Calculated properties

Formula & System & Theory & Remark & Result \\
\hline
Ti on Ta's site in amorphous Ta50Si20N30 & mean over sites & PBEsol on r2SCAN geometries & not checked against measurements; a learned potential made the glass; sites were chosen for an easy hop of the host's atom & energy gained on bringing a Ta vacancy from far away to a neighbouring site -0.02 eV; hopping barrier to a neighbouring vacant Ta site 1.18 eV; activation energy offset from tantalum self-diffusion by vacancy hopping (migration energy difference minus vacancy binding energy) -0.53 eV \\
Ta-site Na in amorphous TaC & averaged over sites & PBEsol on r2SCAN geometries & not checked against measurements; a learned potential made the glass; some hops differ from the host atom's; sites were chosen for an easy hop of the host's atom & energy gained on bringing a Ta vacancy from far away to a neighbouring site 0.35 eV \\
Ta-site Y in amorphous TaN & averaged over sites & PBEsol on r2SCAN geometries & not checked against measurements; a learned potential made the glass; some hops don't start from their lowest state; sites were chosen for an easy hop of the host's atom & energy gained on bringing a Ta vacancy from far away to a neighbouring site 0.81 eV \\
Rh on Ta's site in amorphous Ta75Si25 & mean over sites & RPBE on r2SCAN geometries & not checked against measurements; a learned potential made the glass; sites were chosen for an easy hop of the host's atom & energy gained on bringing a Ta vacancy from far away to a neighbouring site 0.07 eV; hopping barrier to a neighbouring vacant Ta site 0.94 eV; activation energy offset from tantalum self-diffusion by vacancy hopping (migration energy difference minus vacancy binding energy) 0.42 eV \\
Ta-site Rh in amorphous Ir45Ta55 & averaged over sites & PBEsol on r2SCAN geometries & not checked against measurements; a learned potential made the glass; only 2 sites gave a value; sites were chosen for an easy hop of the host's atom & energy gained on bringing a Ta vacancy from far away to a neighbouring site -0.74 eV; hopping barrier to a neighbouring vacant Ta site 0.51 eV \\
Ta-site Pd in amorphous Ta36Si14N50 & averaged over sites & r2SCAN meta-GGA & not checked against measurements; a learned potential made the glass; the glass settled further at some sites; some hops differ from the host atom's; only 1 site gave a value; sites were chosen for an easy hop of the host's atom & energy gained on bringing a Ta vacancy from far away to a neighbouring site -0.98 eV; activation energy offset from tantalum self-diffusion by vacancy hopping (migration energy difference minus vacancy binding energy) 0.33 eV \\
Ta-site Mg in amorphous TaC & averaged over sites & RPBE on r2SCAN geometries & not checked against measurements; a learned potential made the glass; some hops differ from the host atom's; some hops don't start from their lowest state; sites were chosen for an easy hop of the host's atom & energy gained on bringing a Ta vacancy from far away to a neighbouring site 0.20 eV \\
Ta-site Ru in amorphous TaB2 & averaged over sites & r2SCAN meta-GGA & not checked against measurements; a learned potential made the glass; sites were chosen for an easy hop of the host's atom & energy gained on bringing a Ta vacancy from far away to a neighbouring site 0.00 eV; hopping barrier to a neighbouring vacant Ta site 1.06 eV; activation energy offset from tantalum self-diffusion by vacancy hopping (migration energy difference minus vacancy binding energy) -0.83 eV \\